transition-state theory on optB88-vdW//r2SCAN+rVV10 predicts that the reaction triazole → C2H2N3* + H* (by C-H scission; triazole = 1,2,4-triazole) on clean ruthenium (0001) surface (10 Pa gas pressure, 1.01 nm² cell) (remark: r2SCAN+rVV10 missed its lab check on sticking probabilities; assumes that the H is carried off) has a log10 of the net turnover frequency in s⁻¹ at 150 °C, neglecting competing reactions of 4.5, a log10 of the net turnover frequency in s⁻¹ at 250 °C, neglecting competing reactions of 4.4, a log10 of the net turnover frequency in s⁻¹ at 350 °C, neglecting competing reactions of 4.4 and a log10 of the net turnover frequency in s⁻¹ at 450 °C, neglecting competing reactions of 4.4.

transition-state theory on rev-vdW-DF2//r2SCAN+rVV10 gives the reaction O-H* + HfCp2Me2 → O-Hf(C5H5)2Me* + CH4 (HfCp2Me2 = bis(cyclopentadienyl)dimethylhafnium) at a full inhibitor layer of acetylacetone (enol) (bound by Hacac + OH* → C5H7O2* + H2O; 3.3 per nm²) on amorphous HfO2 with 6.7 OH per nm² (1.19 nm² cell, gas at 10 Pa) (remark: not checked against measurements; a spectator ligand has slipped on or left its metal; a surface atom is drawn up, over an unknown barrier; an unconfirmed saddle; one patch of a glass that a learned potential made; with estimated vibrations) a log10 of the net turnover frequency in s⁻¹ at 150 °C, neglecting competing reactions of -22.6, a log10 of the net turnover frequency in s⁻¹ at 250 °C, neglecting competing reactions of -18.8 and a log10 of the net turnover frequency in s⁻¹ at 350 °C, neglecting competing reactions of -16.2.

transition-state theory on ωB97M-V//r2SCAN+rVV10 gives the reaction O-H* + Ru(chd)(CO)3 → O-Ru(CO)3(chd·H)* (Ru(chd)(CO)3 = tricarbonyl(1,3-cyclohexadiene)ruthenium) at a full inhibitor layer of butylphosphonic acid (bound by BuPO3H2 + OH* → PC4H10O3* + H2O; 0.7 per nm²) on methylated amorphous SiO2 (a model of SiOCH), with 2.8 Si-CH3 and 1.4 OH per nm² (1.45 nm² cell, gas at 10 Pa) (remark: not checked against measurements; a higher saddle may lie on the way; an unconfirmed saddle; one patch of a glass that a learned potential made; the product can fall back, so it assumes a further step that takes 1 s; the slab may have a lower form; with estimated vibrations) a log10 of the net turnover frequency in s⁻¹ at 150 °C, neglecting competing reactions of -35.0, a log10 of the net turnover frequency in s⁻¹ at 250 °C, neglecting competing reactions of -31.3 and a log10 of the net turnover frequency in s⁻¹ at 350 °C, neglecting competing reactions of -28.8.

transition-state theory on HSE06-D3(BJ)//r2SCAN+rVV10 predicts that the reaction N-H* + MoCl5 → N-MoCl4* + HCl at a full inhibitor layer of CF3C2H4SH (bound by CF3C2H4SH + NH2* → C3H4SF3* + NH3; 3.4 per nm²) on amorphous Si3N4 with 4.3×10¹⁴ cm⁻² NH2 and 4.3×10¹⁴ cm⁻² NH (10 Pa gas pressure, 1.16 nm² cell) (remark: not checked against measurements; from a constrained structure, not a true saddle; its edge-sharing tetrahedra may be unusually reactive; one patch of a glass that a learned potential made; the separated products may be too high; the slab has a lower form; with estimated vibrations) has a log10 of the net turnover frequency in s⁻¹ at 250 °C, neglecting competing reactions of -7.2, a log10 of the net turnover frequency in s⁻¹ at 400 °C, neglecting competing reactions of -6.1 and a log10 of the net turnover frequency in s⁻¹ at 550 °C, neglecting competing reactions of -5.3.

transition-state theory on r2SCAN+rVV10 predicts that the reaction MoCp2H2 → MoH(C5H5)2* + H* (MoCp2H2 = bis(cyclopentadienyl)dihydridomolybdenum) on amorphous TiO2 surface bearing 4.1 OH groups per nm² (10 Pa gas pressure, 1.46 nm² cell) (remark: this method missed its lab check on sticking probabilities; one patch of a glass that a learned potential made; the product can fall back, so it assumes a further step that takes 1 s; with estimated vibrations) has a log10 of the net turnover frequency in s⁻¹ at 150 °C, neglecting competing reactions of -14.9, a log10 of the net turnover frequency in s⁻¹ at 250 °C, neglecting competing reactions of -13.4, a log10 of the net turnover frequency in s⁻¹ at 350 °C, neglecting competing reactions of -13.2 and a log10 of the net turnover frequency in s⁻¹ at 450 °C, neglecting competing reactions of -13.1.

transition-state theory on optB88-vdW//r2SCAN+rVV10 predicts that the reaction [C6H13S]* + MoCl5 → Cl* + [C6H13S]MoCl4 at a full inhibitor layer of hexanethiol (bound by HexSH + OH* → C6H13S* + H2O; 4.5 per nm²), less one molecule per cell, on amorphous Al2O3 with 7.2 OH per nm² (1.11 nm² cell, gas at 10 Pa) (remark: not checked against measurements; a higher saddle may lie on the way; from a constrained structure, not a true saddle; in the adsorbed product the ligand only bridges to the surface; one patch of a glass that a learned potential made; the products lie above the transition state; the separated products may be too high; the slab has a lower form; the top may be a constrained point on the way into the layer; with estimated vibrations) has a log10 of the net turnover frequency in s⁻¹ at 250 °C, neglecting competing reactions of 3.8, a log10 of the net turnover frequency in s⁻¹ at 400 °C, neglecting competing reactions of 3.3 and a log10 of the net turnover frequency in s⁻¹ at 550 °C, neglecting competing reactions of 2.4.

transition-state theory on r2SCAN+rVV10 gives the reaction HfCl4 → HfCl3* + Cl* at a full inhibitor layer of benzenethiol (bound by PhSH → C6H5* + S* + ½ H2; 2.0 per nm²) on clean tungsten (110) surface (10 Pa gas pressure, 1.48 nm² cell) (remark: not checked against measurements; the product can fall back, so it assumes a further step that takes 1 s; with estimated vibrations) a log10 of the net turnover frequency in s⁻¹ at 150 °C, neglecting competing reactions of -0.3, a log10 of the net turnover frequency in s⁻¹ at 250 °C, neglecting competing reactions of -2.3 and a log10 of the net turnover frequency in s⁻¹ at 350 °C, neglecting competing reactions of -4.1.

transition-state theory on optB88-vdW//r2SCAN+rVV10 gives the reaction Ru(tmm)(CO)3 → C7H5O3Ru* + H* (by C-H scission; Ru(tmm)(CO)3 = tricarbonyl(trimethylenemethane)ruthenium) on amorphous WO3 slab with a surface OH density of 4.1 per nm², modeling the native oxide on tungsten (10 Pa gas pressure, 1.46 nm² cell) (remark: r2SCAN+rVV10 missed its lab check on sticking probabilities; one patch of a glass that a learned potential made; the product can fall back, so it assumes a further step that takes 1 s; with estimated vibrations) a log10 of the net turnover frequency in s⁻¹ at 150 °C, neglecting competing reactions of -23.7, a log10 of the net turnover frequency in s⁻¹ at 250 °C, neglecting competing reactions of -21.8, a log10 of the net turnover frequency in s⁻¹ at 350 °C, neglecting competing reactions of -20.6 and a log10 of the net turnover frequency in s⁻¹ at 450 °C, neglecting competing reactions of -19.6.

transition-state theory on r2SCAN+rVV10 predicts that the reaction [C6H3N3]H* + RuO4 → [C6H3N3]ORuO2(OH)* at a full inhibitor layer of benzotriazole (bound by benzotriazole → C6H4N3* + ½ H2; 5.0 per nm²) on bare TiN(100) slab (10 Pa gas pressure, 1.78 nm² cell) (remark: not checked against measurements; from a constrained structure, not a true saddle; the adsorbed precursor is ionized, so this holds only at about one per cell; the true top may be higher; with estimated vibrations) has a log10 of the net turnover frequency in s⁻¹ at 150 °C, neglecting competing reactions of 0.0, a log10 of the net turnover frequency in s⁻¹ at 250 °C, neglecting competing reactions of -0.2 and a log10 of the net turnover frequency in s⁻¹ at 350 °C, neglecting competing reactions of -0.5.